Pt<sub>7</sub>Ga (Fm-3m, cubic); PBEsol; Hill-averaged shear modulus G<sub>H</sub> 70.14 GPa; Hill-averaged Young's modulus 193.6 GPa; single-crystal elastic constant C11 341.2 GPa; single-crystal elastic constant C12 231.8 GPa; single-crystal elastic constant C44 82.85 GPa; Poisson's ratio (Hill) 0.380
Ca<sub>3</sub>MgAs<sub>2</sub>N<sub>6</sub> (P1, triclinic); PET-OMat-S (machine-learned potential); Hill-averaged shear modulus G<sub>H</sub> 45.99 GPa; Hill-averaged Young's modulus 120.3 GPa; maximum zone-centre vibrational frequency of the computational cell 803.6 cm⁻¹; mixing energy relative to Mg<sub>2</sub>AsN<sub>3</sub> and Ca<sub>2</sub>AsN<sub>3</sub> in the Cmc21 structure 18.49 meV per atom; Poisson's ratio (Hill) 0.308; aggregate compressional wave velocity V<sub>P</sub> 6.823 km s⁻¹
Cs3Na3As2 (R-3m); PBEsol; Hill-averaged shear modulus G<sub>H</sub> 4.44 GPa; Hill-averaged Young's modulus 11.85 GPa; single-crystal elastic constant C11 18.43 GPa; single-crystal elastic constant C12 6.83 GPa; single-crystal elastic constant C13 8.27 GPa; single-crystal elastic constant C33 24.89 GPa
In<sub>5</sub>GaP<sub>2</sub>Bi<sub>4</sub> (C2, monoclinic); PET-OMat-S (machine-learned potential); Hill-averaged shear modulus G<sub>H</sub> 18.01 GPa; Hill-averaged Young's modulus 46.43 GPa; Poisson's ratio (Hill) 0.289; aggregate compressional wave velocity V<sub>P</sub> 3.105 km s⁻¹; S-wave velocity of the polycrystalline material 1.692 km s⁻¹; θ<sub>D</sub> from elastic constants 173.6 K
SrAl2Se4 (P4/nbm); MACE-MPA-0+D3(BJ) (machine-learned potential); Hill-averaged shear modulus G<sub>H</sub> 23.13 GPa; Hill-averaged Young's modulus 57.90 GPa; single-crystal elastic constant C11 54.61 GPa; single-crystal elastic constant C12 27.38 GPa; single-crystal elastic constant C13 22.76 GPa; single-crystal elastic constant C33 104.9 GPa
NaGaH (R-3m, rhombohedral); PBEsol; Hill-averaged shear modulus G<sub>H</sub> 21.87 GPa; Hill-averaged Young's modulus 53.07 GPa; single-crystal elastic constant C11 72.49 GPa; single-crystal elastic constant C12 14.50 GPa; single-crystal elastic constant C13 13.55 GPa; single-crystal elastic constant C33 52.74 GPa
ScRuGa<sub>5</sub> (P4/mmm, tetragonal); PET-OMat-S (machine-learned potential); Hill-averaged shear modulus G<sub>H</sub> 42.06 GPa; Hill-averaged Young's modulus 109.3 GPa; single-crystal elastic constant C11 151.2 GPa; single-crystal elastic constant C12 33.79 GPa; single-crystal elastic constant C13 77.24 GPa; single-crystal elastic constant C33 144.3 GPa
CaZnPH (R-3m, rhombohedral); PET-MAD-S 1.6 (machine-learned potential); Hill-averaged shear modulus G<sub>H</sub> 49.05 GPa; Hill-averaged Young's modulus 115.8 GPa; single-crystal elastic constant C11 140.4 GPa; single-crystal elastic constant C12 29.73 GPa; single-crystal elastic constant C13 26.02 GPa; single-crystal elastic constant C33 104.8 GPa
Cd2HgSSe2 (P3m1); SevenNet-0 (machine-learned potential); Hill-averaged shear modulus G<sub>H</sub> 13.07 GPa; Hill-averaged Young's modulus 35.79 GPa; single-crystal elastic constant C11 66.11 GPa; single-crystal elastic constant C12 36.51 GPa; single-crystal elastic constant C13 33.32 GPa; single-crystal elastic constant C33 72.76 GPa
VIrGe (F-43m, cubic); PBEsol; Hill-averaged shear modulus G<sub>H</sub> 67.81 GPa; Hill-averaged Young's modulus 183.3 GPa; single-crystal elastic constant C11 270.8 GPa; single-crystal elastic constant C12 172.7 GPa; single-crystal elastic constant C44 84.26 GPa
Cs<sub>4</sub>K<sub>2</sub>Rb<sub>2</sub>SeS<sub>3</sub> (Fmm2, orthorhombic); HISS; Hill-averaged shear modulus G<sub>H</sub> 5.82 GPa; Hill-averaged Young's modulus 15.63 GPa; maximum zone-centre vibrational frequency of the computational cell 171.4 cm⁻¹; mixing energy relative to Cs<sub>2</sub>KRbS<sub>2</sub> and Cs<sub>2</sub>KRbSe<sub>2</sub> in the P-4m2 structure 1.891 meV per atom; Poisson's ratio (Hill) 0.342; aggregate compressional wave velocity V<sub>P</sub> 2.774 km s⁻¹
YGaN2 (P-4m2); PET-MAD-S 1.6 (machine-learned potential); Hill-averaged shear modulus G<sub>H</sub> 42.76 GPa; Hill-averaged Young's modulus 116.4 GPa; single-crystal elastic constant C11 237.0 GPa; single-crystal elastic constant C12 69.45 GPa; single-crystal elastic constant C13 123.2 GPa; single-crystal elastic constant C33 158.1 GPa
BaAu<sub>3</sub>Ag<sub>2</sub> (P6/mmm, hexagonal); MACE-MPA-0 (machine-learned potential); Hill-averaged shear modulus G<sub>H</sub> 20.91 GPa; Hill-averaged Young's modulus 56.51 GPa; single-crystal elastic constant C11 82.50 GPa; single-crystal elastic constant C12 46.90 GPa; single-crystal elastic constant C13 50.55 GPa; single-crystal elastic constant C33 119.5 GPa
Sc2AgC (R-3m); MACE-MPA-0 (machine-learned potential); Hill-averaged shear modulus G<sub>H</sub> 36.40 GPa; Hill-averaged Young's modulus 94.23 GPa; single-crystal elastic constant C11 151.1 GPa; single-crystal elastic constant C12 49.08 GPa; single-crystal elastic constant C13 48.07 GPa; single-crystal elastic constant C33 104.9 GPa
TaTi<sub>5</sub>C<sub>3</sub> (P31m, trigonal); GFN1-xTB (tight binding); Hill-averaged shear modulus G<sub>H</sub> 108.5 GPa; Hill-averaged Young's modulus 277.1 GPa; single-crystal elastic constant C11 366.6 GPa; single-crystal elastic constant C12 111.8 GPa; single-crystal elastic constant C13 131.4 GPa; single-crystal elastic constant C33 385.4 GPa
ZrTeS<sub>4</sub> (P2/m, monoclinic); rev-vdW-DF2; Hill-averaged shear modulus G<sub>H</sub> 22.75 GPa; Hill-averaged Young's modulus 55.73 GPa; Poisson's ratio (Hill) 0.225
half-Heusler NbIrGe; PET-OMAD-S (machine-learned potential); Hill-averaged shear modulus G<sub>H</sub> 54.30 GPa; Hill-averaged Young's modulus 149.6 GPa; single-crystal elastic constant C11 253.8 GPa; single-crystal elastic constant C12 178.3 GPa; single-crystal elastic constant C44 69.26 GPa; Poisson's ratio (Hill) 0.378
Ca<sub>3</sub>VO<sub>4</sub> (Cmmm, orthorhombic); PBEsol (remark: not the ground state); Hill-averaged shear modulus G<sub>H</sub> 86.87 GPa; Hill-averaged Young's modulus 212.9 GPa; maximum zone-centre vibrational frequency of the computational cell 502.3 cm⁻¹; largest atomic spin magnetic moment 2.254 Bohr magnetons; Poisson's ratio (Hill) 0.226; aggregate compressional wave velocity V<sub>P</sub> 7.860 km s⁻¹
CsAgS (P4/nmm, tetragonal); MACE-MPA-0 (machine-learned potential); Hill-averaged shear modulus G<sub>H</sub> 10.15 GPa; Hill-averaged Young's modulus 26.08 GPa; single-crystal elastic constant C11 39.18 GPa; single-crystal elastic constant C12 11.16 GPa; single-crystal elastic constant C13 14.42 GPa; single-crystal elastic constant C33 25.70 GPa
LiBS<sub>2</sub> (I-42d, tetragonal); SevenNet-0+D3(BJ) (machine-learned potential); Hill-averaged shear modulus G<sub>H</sub> 21.23 GPa; Hill-averaged Young's modulus 57.37 GPa; single-crystal elastic constant C11 120.8 GPa; single-crystal elastic constant C12 60.77 GPa; single-crystal elastic constant C13 52.93 GPa; single-crystal elastic constant C33 58.65 GPa
In<sub>4</sub>GeSb<sub>2</sub>Se (I-42m, tetragonal); PET-MAD-S 1.6+D3(BJ) (machine-learned potential); Hill-averaged shear modulus G<sub>H</sub> 18.73 GPa; Hill-averaged Young's modulus 49.66 GPa; single-crystal elastic constant C11 61.61 GPa; single-crystal elastic constant C12 39.54 GPa; single-crystal elastic constant C13 39.76 GPa; single-crystal elastic constant C33 66.46 GPa
Mo<sub>3</sub>Si<sub>4</sub>Ge<sub>2</sub> (C2, monoclinic); MACE-MPA-0 (machine-learned potential); Hill-averaged shear modulus G<sub>H</sub> 139.0 GPa; Hill-averaged Young's modulus 344.7 GPa; maximum zone-centre vibrational frequency of the computational cell 367.7 cm⁻¹; mixing energy relative to MoSi<sub>2</sub> and MoGe<sub>2</sub> in the P6222 structure 29.79 meV per atom; Poisson's ratio (Hill) 0.240; aggregate compressional wave velocity V<sub>P</sub> 7.536 km s⁻¹
ScZrTi<sub>2</sub>P<sub>2</sub> (I4mm, tetragonal); MACE-MPA-0 (machine-learned potential); Hill-averaged shear modulus G<sub>H</sub> 79.70 GPa; Hill-averaged Young's modulus 201.3 GPa; single-crystal elastic constant C11 203.1 GPa; single-crystal elastic constant C12 115.3 GPa; single-crystal elastic constant C13 91.43 GPa; single-crystal elastic constant C33 277.0 GPa
Zr2TiNi (P4/mmm); PET-OMat-S (machine-learned potential); Hill-averaged shear modulus G<sub>H</sub> 36.69 GPa; Hill-averaged Young's modulus 99.21 GPa; single-crystal elastic constant C11 162.0 GPa; single-crystal elastic constant C12 79.90 GPa; single-crystal elastic constant C13 98.31 GPa; single-crystal elastic constant C33 130.8 GPa
Cd<sub>6</sub>HgSe<sub>3</sub>Te<sub>4</sub> (R3m, rhombohedral); PBEsol; Hill-averaged shear modulus G<sub>H</sub> 14.27 GPa; Hill-averaged Young's modulus 38.71 GPa; single-crystal elastic constant C11 68.27 GPa; single-crystal elastic constant C12 35.36 GPa; single-crystal elastic constant C13 31.30 GPa; single-crystal elastic constant C33 72.19 GPa
PInO<sub>3</sub> (Cmc2<sub>1</sub>, orthorhombic); MACE-MPA-0+D3(BJ) (machine-learned potential); Hill-averaged shear modulus G<sub>H</sub> 38.09 GPa; Hill-averaged Young's modulus 97.61 GPa; maximum zone-centre vibrational frequency of the computational cell 928.5 cm⁻¹; Poisson's ratio (Hill) 0.281; aggregate compressional wave velocity V<sub>P</sub> 5.178 km s⁻¹; S-wave velocity of the polycrystalline material 2.856 km s⁻¹
MgCd<sub>4</sub>S<sub>5</sub> (I-4, tetragonal); PET-OMAD-S+D3(BJ) (machine-learned potential); Hill-averaged shear modulus G<sub>H</sub> 15.57 GPa; Hill-averaged Young's modulus 43.18 GPa; single-crystal elastic constant C11 80.29 GPa; single-crystal elastic constant C12 52.83 GPa; single-crystal elastic constant C13 58.17 GPa; single-crystal elastic constant C33 74.55 GPa
ZnScGaSe2STe (P1); MACE-MPA-0+D3(BJ) (machine-learned potential); Hill-averaged shear modulus G<sub>H</sub> 13.69 GPa; Hill-averaged Young's modulus 36.35 GPa; maximum zone-centre vibrational frequency of the computational cell 335.7 cm⁻¹; mixing energy relative to ZnScGaSe<sub>3</sub>Te and ZnScGaS<sub>3</sub>Te in the P1 structure -1.735 meV per atom; Poisson's ratio (Hill) 0.328; aggregate compressional wave velocity V<sub>P</sub> 3.441 km s⁻¹
V<sub>2</sub>IrC (R3m, rhombohedral); PET-OMAD-S (machine-learned potential); Hill-averaged shear modulus G<sub>H</sub> 129.9 GPa; Hill-averaged Young's modulus 336.9 GPa; single-crystal elastic constant C11 456.9 GPa; single-crystal elastic constant C12 168.5 GPa; single-crystal elastic constant C13 185.9 GPa; single-crystal elastic constant C33 496.8 GPa
SnGe<sub>2</sub>Si<sub>3</sub>N<sub>8</sub> (R-3m, rhombohedral); PET-OMat-S+D3(BJ) (machine-learned potential); Hill-averaged shear modulus G<sub>H</sub> 185.5 GPa; Hill-averaged Young's modulus 441.0 GPa; single-crystal elastic constant C11 514.3 GPa; single-crystal elastic constant C12 121.0 GPa; single-crystal elastic constant C13 80.00 GPa; single-crystal elastic constant C33 535.7 GPa
GaAlBSb<sub>3</sub> (Imm2, orthorhombic); PBEsol+D3(BJ)-ATM; Hill-averaged shear modulus G<sub>H</sub> 36.21 GPa; Hill-averaged Young's modulus 92.55 GPa; Poisson's ratio (Hill) 0.278; hardness (Vickers, empirical estimate) 5.467 GPa; aggregate compressional wave velocity V<sub>P</sub> 4.671 km s⁻¹; S-wave velocity of the polycrystalline material 2.590 km s⁻¹
CaTlInCl<sub>4</sub> (Cm, monoclinic); PET-OMAD-S (machine-learned potential); Hill-averaged shear modulus G<sub>H</sub> 7.48 GPa; Hill-averaged Young's modulus 18.55 GPa; maximum zone-centre vibrational frequency of the computational cell 237.5 cm⁻¹; Poisson's ratio (Hill) 0.240; aggregate compressional wave velocity V<sub>P</sub> 2.316 km s⁻¹; S-wave velocity of the polycrystalline material 1.354 km s⁻¹